Sr2FeNbO6 (P21/c), neutral niobium on the iron site, 40-atom supercell; r2SCAN+rVV10 (remark: not the ground state); net spin moment of the cell: 13 μB; largest spin moment on one atom: 3.842 μB
Cd6SSeTe4 (P3m1), tellurium-site antimony (site 3 of 4), 1 out of 12; r2SCAN+D4 (remark: doubtful: the moment doesn't fit the electron count, so bands are partly filled on this k-mesh); net spin moment of the cell: 0.556 μB; largest spin moment on one atom: 0.130 μB
δ-GaSe, selenium-site aluminum (site 3 of 4), 1 out of 24; r2SCAN+D3(BJ)-ATM (remark: doubtful: the moment doesn't fit the electron count, so bands are partly filled on this k-mesh); net spin moment of the cell: 0.750 μB; largest spin moment on one atom: 0.111 μB
Co2Ge3O8 (C2/m), germanium-site tin (site 2 of 2), 1 out of 6; optPBE-vdW; net spin moment of the cell: 12 μB; largest spin moment on one atom: 2.579 μB
NbCo4Ag (F-43m), neutral cobalt on the silver site, 24-atom supercell; HSE06; net spin moment of the cell: 26.38 μB; largest spin moment on one atom: 2.105 μB
Mg3VO4 (Pm-3m), neutral vacant vanadium site, 32-atom supercell; PBEsol (remark: doubtful: the moment doesn't fit the electron count, so bands are partly filled on this k-mesh); net spin moment of the cell: 1.282 μB; largest spin moment on one atom: 2.320 μB
LaAsO4 (I41/a), Ge substituting for As, 1 in 4; r2SCAN+rVV10; net spin moment of the cell: 1 μB; largest spin moment on one atom: 0.172 μB
Cr2InS4 (I41/amd), chromium-site copper, 1 out of 8; HSE06; net spin moment of the cell: 22.58 μB; largest spin moment on one atom: 3.336 μB
Sr3TiRuO7 (I4mm), neutral vacant oxygen site (next to 2 Ru), 48-atom supercell; HSE06; net spin moment of the cell: 8 μB; largest spin moment on one atom: 1.641 μB
Ba2LaRuO6 (R-3), barium-site scandium, 1 out of 6; PBEsol (remark: not the ground state); net spin moment of the cell: 8 μB; largest spin moment on one atom: 1.517 μB
TiMo2Se2Te4 (P3m1), tellurium-site bromine (site 2 of 4), 1 out of 16; LDA (remark: doubtful); net spin moment of the cell: 0.002 μB; largest spin moment on one atom: 0.000 μB
Ga8Te3Se5 (P3m1), selenium-site phosphorus (site 5 of 5), 6.67% P doping; rev-vdW-DF2 (remark: doubtful: the moment doesn't fit the electron count, so bands are partly filled on this k-mesh); net spin moment of the cell: 0.558 μB; largest spin moment on one atom: 0.065 μB